Computed values

When a tetragonal RuIrO₄(100) slab (I4₁md) (9.5 Å film) is calculated with r2SCAN meta-GGA, the workfunction is 5.8 eV.

We ran DFT (PBEsol) on tetragonal Mn₂FeCo (I4̄m2) (remark: doubtful) and found that its enthalpy of formation is 0.0 eV per atom.

When a 2D form of trigonal BiSF (P3m1) (1 layer) is calculated with r2SCAN+rVV10 (remark: doubtful), the ionization potential is 7.3 eV.

We ran DFT (PBEsol) on Sc3Ru2Ir (P-3m1) and found that its bulk modulus is 167 GPa.

We ran HSE12s on orthorhombic V₁₂Al₃Ge (Pmmm) (remark: doubtful: the cell isn't fully relaxed) and found that its N(E) within ~0.4 eV of EF is 0.808 states/eV per atom.

When a gold atom occupying a zinc lattice site (Au_Zn) (next to 8 Y and 6 Zn) in monoclinic Y₆RhZn₅ (C2/m) (1 in 15) is calculated with DFT (PBEsol), the substitutional energy is -1.0 eV.

When a silicon atom occupying an arsenic lattice site (Si_As) (site 3 of 3) in orthorhombic Al₇P₂As₅ (Imm2) (1 in 10) is calculated with r2SCAN meta-GGA, the lattice parameter along the a axis is 3.946 Å, the unit-cell parameter b is 27.94 Å, the unit cell dimension c is 5.648 Å, the doped-site bond distance d_avg, averaged over the 4 nearest neighbours is 2.448 Å and the volume change per atom is 0.237 %.

When the (010) surface of CdZn2S3 (Cc) (11.7 Å film) is calculated with DFT (PBEsol), the E_vac − E_CBM is 4.0 eV.